Calculated properties

## BaSnS3 (space group Pnma), S vacancy, site 4c at 0.34 0.25 0.5
r2SCAN+rVV10 with HSE06 band edges results
number of unpaired spins in charge state +2: 0.00
number of unpaired spins in charge state +1: 1
number of unpaired spins in charge state 0: 0.00

## cubic BaSnO3 (space group Pm-3m), K-for-Ba substitution
r2SCAN with HSE06 band edges results
remark: further charges may be stable
number of unpaired spins in charge state 0: 1
number of unpaired spins in charge state -1: 0.00

## BaSr3F8 (space group Pm-3m), S-for-F substitution
r2SCAN with HSE06 band edges results
remark: further charges may be stable
number of unpaired spins in charge state +3: 0.00
number of unpaired spins in charge state +2: 1
number of unpaired spins in charge state +1: 0.00
number of unpaired spins in charge state 0: 1
number of unpaired spins in charge state -1: 0.00

## B6P (space group R-3m), Se on P's site
r2SCAN with HSE06 band edges results
remark: further charges may be stable
number of unpaired spins in charge state +1: 0.00
number of unpaired spins in charge state 0: 1

## monoclinic LaTaO4, Ta-site vacancy
r2SCAN with HSE06 band edges results
number of unpaired spins in charge state 0: 1
number of unpaired spins in charge state -1: 0.00
number of unpaired spins in charge state -3: 0.00
number of unpaired spins in charge state -5: 0.00

## Bi2Mg4O9 (space group P-3c1), Bi-on-Mg antisite, Wyckoff position 4d (1/3, 2/3, 0.02)
r2SCAN with HSE06 band edges results
remark: further charges may be stable
number of unpaired spins in charge state +3: 0.00
number of unpaired spins in charge state +2: 1
number of unpaired spins in charge state +1: 0.00

## BaPd2S4 (space group P21/m), S vacancy, site 2e at 0.8 0.25 0.51
r2SCAN with HSE06 band edges results
number of unpaired spins in charge state +1: 1
number of unpaired spins in charge state 0: 0.00

## Ba8In8O19 (space group Cm), C-for-O substitution, at (0.28, 0.39, 0.22) on the 4b Wyckoff position
r2SCAN with HSE06 band edges results
number of unpaired spins in charge state +4: 0.00
number of unpaired spins in charge state +3: 1
number of unpaired spins in charge state +2: 0.00
number of unpaired spins in charge state +1: 1
number of unpaired spins in charge state -2: 0.00